Computed values

With ωB97M-V//r2SCAN+rVV10, we obtain for MoO2Cl2 adsorbed on a full inhibitor layer of 2,2,6,6-tetramethyl-3,5-heptanedione (enol) (bound by Hthd + OH* → C11H19O2* + H2O; 1.4 per nm²), less one molecule per cell, on amorphous SiO2 with 4.1 OH per nm² (1.45 nm² cell) (remark: not checked against measurements; one patch of a glass that a learned potential made; the slab has a lower form) a molecular adsorption energy (negative if bound) of -0.98 eV. Calculations on NH3 adsorbed on clean (110) surface of molybdenum (1.12 nm² of surface per supercell) with optB88-vdW//r2SCAN+rVV10 (remark: not checked against measurements) yield a molecular adsorption energy (negative if bound) of -1.12 eV. Calculations on HfCl4 adsorbed on a full inhibitor layer of aniline (bound by aniline → C6H6N* + H*; 2.7 per nm²), less one molecule per cell, on unpassivated (010)-oriented NiSi (Pnma axes, with b the smallest lattice constant) (1.13 nm² of surface per supercell) with rev-vdW-DF2//r2SCAN+rVV10 (remark: not checked against measurements; the slab has a lower form) yield a molecular adsorption energy (negative if bound) of -1.17 eV. Calculations on (cyclopentadienyl)tris(dimethylamido)hafnium adsorbed on a full inhibitor layer of pivalic acid (bound by tBuCOOH + NH2* → C5H9O2* + NH3; 3.4 per nm²) on amorphous Si₃N₄ film surface with NH₂ and NH site densities of 4.3 and 4.3 nm⁻², respectively (1.16 nm² of surface per supercell) with optB88-vdW//r2SCAN+rVV10 (remark: not checked against measurements; one patch of a glass that a learned potential made; the slab has a lower form) yield a molecular adsorption energy (negative if bound) of -0.99 eV.